compound & space group & system & method & remark & result \\
\hline
diamond cubic Si & Fd-3m & Ta on Si's site, charge +1, atom: Si with 4 Si at 2.36 to 2.43 Å and 1 Ta at 3.16 Å, 3.2 Å from the defect & HSE06 ΔSCF on r2SCAN geometries & such values missed their lab check; one k-point can split like atoms by about 0.3 eV; the frozen core may make Si's shifts 10 to 20% too large & core-level Si 2p binding-energy shift (relative to the perfect crystal) 0.48 eV \\
amorphous SiO2 between TiN(001) electrodes with 1.7 more O per nm² & - & Si atom (bonded to 1 H at 1.58 Å, 4 O at 1.71 to 1.89 Å and 1 N at 1.94 Å; bonded to the added H; 2.1 Å into the amorphous SiO2 from the electrode's outer plane) at interstitial H (2.0 Å into the amorphous SiO2 from the electrode's outer plane) in a stack & PBEsol ΔSCF on r2SCAN geometries & atoms' shifts narrowly missed their lab check; one small model of the interface; the frozen core made Si's shifts 12% too large in test molecules & core-level Si 2p binding-energy shift (relative to the same atom without the defect) -0.27 eV; initial-state part of the Si 2p shift (relative to the same atom without the defect) -0.05 eV; final-state (screening) part of the Si 2p shift (relative to the same atom without the defect) -0.22 eV \\
zinc blende Si$_{0.5}$Ge$_{0.5}$ & F$\bar{4}$3m & interstitial copper atom, an ordered alloy, charge +1, atom: Si with 4 Ge at 2.40 to 2.44 Å and 1 Cu at 2.46 Å, 2.5 Å from the defect & HSE06 ΔSCF on r2SCAN geometries & such values missed their lab check; one k-point can split like atoms by about 0.3 eV; the frozen core may make Si's shifts 10 to 20% too large & core-level Si 2p binding-energy shift (relative to the perfect crystal) 0.41 eV \\
low quartz (SiO$_{2}$) & - & interstitial boron atom, charge +3, atom: Si with 4 O at 1.56 to 1.74 Å, 2.4 Å from the defect & r2SCAN ΔSCF & such values missed their lab check; the frozen core may make Si's shifts 10 to 20% too large & core-level Si 2p binding-energy shift (relative to the perfect crystal) 4.09 eV; initial-state part of the Si 2p shift (relative to the perfect crystal) 4.21 eV; final-state (screening) part of the Si 2p shift (relative to the perfect crystal) -0.12 eV \\